Simulation summary

Q: What does r²SCAN+rVV10 give for a top Mg atom (originally bonded to 5 F) carrying 1 acnac (the surface has 1 F fewer; acnac = 4-iminopent-2-en-2-olate) on MgF₂ (110) surface (1.58 nm² cell)?
A: The Bader charge on Mg is 1.79 e, the summed ligand Bader charge is -0.84 e, the outward displacement of the Mg atom is 0.16 angstrom, the shortest Mg-surface bond distance, d_min is 2.00 angstrom and the remaining surface coordination of the Mg atom, ligands excluded is 5.